Simulation summary

We ran PBE0-D3(BJ) on r2SCAN+rVV10 geometries on the reaction B-O + H2O → B-OH + H-O of one molecule with one B-O bond in Si28B6P4O75 model of BPSG with three B and two P for every 14 Si (at one 1.37 Å bond between the attacked B (bonded to 3 O) and the leaving O (bonded to 1 B and 1 Si, bond angle 123°), selected for its low transition state) (remark: the glass is a bond-switching model) and found that its calculated Eg(Γ) before the molecule arrives is 7.63 eV, its calculated Γ-point band gap of the supercell in the pre-reaction complex is 7.85 eV, its calculated Γ-point band gap of the cell at the transition state is 7.79 eV and its calculated Γ-point electronic gap of the cell in the reaction's final state is 7.32 eV.
When the reaction S-S + HF → S-F + H-S of one molecule with one S-S bond in GeS2 in non-crystalline form (at one 2.05 Å bond picked as typical, with the attacked S bonded to 1 S and 1 Ge, and the leaving S to 2 S at an angle of 107° to the bond) is calculated with PBE0-D3(BJ) on r2SCAN+rVV10 geometries (remark: a learned potential made the glass; the highest of 2 saddles; a higher saddle may lie on the way), the calculated Γ-point band gap of the cell at the transition state is 3.26 eV.
We ran PBE0-D3(BJ) on r2SCAN+rVV10 geometries on the reaction Mg-O + H2O → Mg-OH + H-O of one molecule with one Mg-O bond in MgSiO3 in non-crystalline form (at one 3.04 Å bond picked as typical, with the attacked Mg bonded to 5 O, and the leaving O to 2 Si at angles of 77° and 149° to the bond) (remark: a learned potential made the glass; the attacked bond doesn't fully break) and found that its calculated Γ-point band gap of the cell at the transition state is 6.14 eV and its calculated Γ-point electronic gap of the cell in the reaction's final state is 6.10 eV.
When the reaction Y-O + H2O → Y-OH + H-O of one molecule with one Y-O bond in Y2Si2O7 in non-crystalline form (at one 2.26 Å bond picked for a low product, with the attacked Y bonded to 8 O, and the leaving O to 1 Si and 2 Y at angles of 98° and 141° to the bond) is calculated with PBE0-D3(BJ) on r2SCAN+rVV10 geometries (remark: a learned potential made the glass; the attacked bond doesn't fully break), the calculated Γ-point electronic gap of the cell in the reaction's final state is 6.89 eV.
We ran PBE0-D3(BJ) on r2SCAN+rVV10 geometries on the reaction Ta-O + H2 → Ta-H + H-O of one molecule with one Ta-O bond in Ta2O5 in non-crystalline form (at a typical Ta–O–Ta linkage of 167°, breaking bond 2.02 Å, target Ta bonded to 6 O, leaving O to 2 Ta) (remark: a learned potential made the glass) and found that its calculated Eg(Γ) before the molecule arrives is 5.48 eV and its calculated Γ-point band gap of the supercell in the pre-reaction complex is 5.47 eV.
When the reaction Si-N + HBr → Si-Br + H-N of one molecule with one Si-N bond in Si2N2O in non-crystalline form (single site selected for low ETS, d(Si–N) = 1.73 Å, attacked Si bonded to 1 O + 3 N, leaving N to 3 Si, ∠Si–N–Si = 93° and 156° from this bond) is calculated with PBE0-D3(BJ) on r2SCAN+rVV10 geometries (remark: a learned potential made the glass; the attacked bond doesn't fully break), the calculated Γ-point electronic gap of the cell in the reaction's final state is 5.06 eV.
We ran PBE0-D3(BJ) on r2SCAN+rVV10 geometries on the reaction Al-O + H2O → Al-OH + H-O of one molecule with one Al-O bond in MgAl2O4 in non-crystalline form (one typical bond, r = 1.78 Å, θ(Al–O–Al) = 112°/117° to it, nearest neighbors of attacked Al: 4 O, of leaving O: 3 Al) (remark: a learned potential made the glass; the attacked bond doesn't fully break) and found that its calculated Γ-point electronic gap of the cell in the reaction's final state is 5.85 eV.
We ran PBE0-D3(BJ) on r2SCAN+rVV10 geometries on the reaction Si-O + NH3 → Si-NH2 + H-O of one molecule with one Si-O bond in Si40O40N18C10H14 model of amorphous SiOCN with 11 at.% hydrogen (at a typical Si–O–Si linkage of 114°, breaking bond 1.64 Å, target Si bonded to 4 O, leaving O to 2 Si) (remark: the glass is a bond-switching model) and found that its calculated Eg(Γ) before the molecule arrives is 6.67 eV, its calculated Γ-point band gap of the supercell in the pre-reaction complex is 6.64 eV and its calculated Γ-point electronic gap of the cell in the reaction's final state is 6.65 eV.